{"compound": "MgCu4Sn", "space_group": "F-43m, cubic", "system": "zinc at the copper position, 1/16 substitution", "method": "DFT (PBE)", "remark": "doubtful: it includes the strain energy of another functional's geometry", "energy of substitution [eV]": -0.09}